DFT results

r2SCAN run on scandium trialuminide (Al₃Sc) (space group Pm3̄m, No. 221), freestanding 1.3-nm-thick (110)-oriented thin film, 9-atomic-layer slab, Al termination on both surfaces, ordered Cl overlayer adsorbed on the upper one at a coverage of 4.2 atoms/nm² finished: vertical distance of chlorine above the slab's uppermost atom = 1.87 Å, closest contact distance from adsorbed chlorine to any aluminum atom = 2.37 Å